Simulation summary

We ran PBE0-D3(BJ)//ωB97X-D3(BJ) on the gas-phase reaction HfCp2Cl2 + Si(OH)2(OSiH3)2 → Hf(OSi(OH)(OSiH3)2)Cp2Cl + HCl (second reactant: a molecular model of a geminal silanol; surface modeled: silica) (remark: not checked against measurements) and found that its enthalpy of reaction at 298 K is -0.9 kJ mol⁻¹.
When the gas-phase reaction Si(CH3)3(OH) → Si(CH3)2(O) + CH4 is calculated with r²SCAN+rVV10//PBE0-D3(BJ) (remark: not checked against measurements), the reaction enthalpy at 298 K is 161.3 kJ mol⁻¹.
When the gas-phase reaction Si(CH3)3(OCH(CH2N(CH3)2)(CH3)) → Si(CH3)3(OCHCH3) + CH3N(CH2)CH3 is calculated with ωB97M(2)//PBE0-D3(BJ) (remark: not checked against measurements), the reaction enthalpy at 298 K is 329.1 kJ mol⁻¹.
We ran CCSD(T)//ωB97X-D3(BJ) on the gas-phase protolysis ScCl3 + CH3CH(CH3)OH → Sc(CH3CH(CH3)O)Cl2 + HCl (remark: the same calculation in ωB97M-V missed its lab check on transition metals' reaction enthalpies) and found that its enthalpy of reaction at 298 K is 3.3 kJ mol⁻¹.
When the gas-phase protolysis RhCp(CO)2 + HCl → RhCl(CO)2 + CpH is calculated with PBE0-D3(BJ)//ωB97X-D3(BJ) (remark: the same calculation in ωB97M-V missed its lab check on transition metals' reaction enthalpies), the enthalpy of reaction at 298 K is 97.2 kJ mol⁻¹.
We ran CCSD(T)//PBE0-D3(BJ) on the gas-phase reaction Ga(OiPr) → Ga(OH) + propene (remark: not checked against measurements) and found that its reaction enthalpy at 298 K is 54.1 kJ mol⁻¹.
When the gas-phase reaction Al(CH3CH(CH3)O)(CH3)2 + cyclo[NHSiH2NHSiH2] → Al(NHSiH2NHSiH2OCH(CH3)2)(CH3)2 (second reactant: a molecular model of a silazane ring of two Si; surface modeled: silicon nitride) is calculated with PBE0-D3(BJ)//ωB97X-D3(BJ) (remark: not checked against measurements; the new group bends back onto the metal, which a surface may not allow; a structure keeps a stray imaginary mode; the bond is only partly broken in the product), the enthalpy of reaction at 298 K is -170.5 kJ mol⁻¹.
When the gas-phase reaction SiI(CH3)3 → Si(CH3)3 + I is calculated with r²SCAN-D4//PBE0-D3(BJ) (remark: not checked against measurements), the reaction enthalpy at 298 K is 326.7 kJ mol⁻¹.
When the vapor-phase conversion of NiCl$_2$ into NiH(OH)Cl$_2$ via H$_2$O oxidative addition is calculated with r²SCAN-D4//ωB97X-D3(BJ) (remark: the same calculation in ωB97M-V missed its lab check on transition metals' reaction enthalpies; spin-contaminated; a species has a lower, rearranged form), the enthalpy of reaction at 298 K is 207.7 kJ mol⁻¹.
We ran r²SCAN-D4//PBE0-D3(BJ) on the gas-phase reaction NbF5 + H2 → NbHF4 + HF (remark: not checked against measurements) and found that its reaction enthalpy at 298 K is 168.7 kJ mol⁻¹.
When the gas-phase reaction cyclo[CH(CH2CH3)CH2CH2CH2CH2] → cyclo[CH(CH2)CH2CH2CH2CH2] + CH3 is calculated with r²SCAN-D4//PBE0-D3(BJ) (remark: not checked against measurements), the reaction enthalpy at 298 K is 336.2 kJ mol⁻¹.
When H + SnCl$_4$ → HCl + SnCl$_3$ (abstraction, gas phase) is calculated with r²SCAN-D4//ωB97X-D3(BJ), the enthalpy of reaction at 298 K is -91.1 kJ mol⁻¹.
When the gas-phase reaction WOBr4 → WBr4 + O is calculated with r²SCAN-D4//PBE0-D3(BJ) (remark: not checked against measurements), the reaction enthalpy at 298 K is 590.3 kJ mol⁻¹.
We ran PW6B95-D3(BJ)//ωB97X-D3(BJ) on MoO$_2$F$_2$ + CH$_3$OH → Mo(OHCH$_2$O)(OH)F$_2$ (addition, gas phase) (remark: not checked against measurements) and found that its enthalpy of reaction at 298 K is 47.0 kJ mol⁻¹.
When the gas-phase reaction ZrEt(OMe)3 → ZrH(OMe)3 + C2H4 is calculated with PBE0-D3(BJ) (remark: not checked against measurements), the reaction enthalpy at 298 K is 130.4 kJ mol⁻¹ and the reaction entropy at 298 K and 1 bar is 140 J/(mol K).
We ran ωB97M(2)//PBE0-D3(BJ) on the gas-phase reaction CH3C(CH3)NC(CH3)O → CH3C(CH3)NCO + CH3 and found that its reaction enthalpy at 298 K is 316.3 kJ mol⁻¹.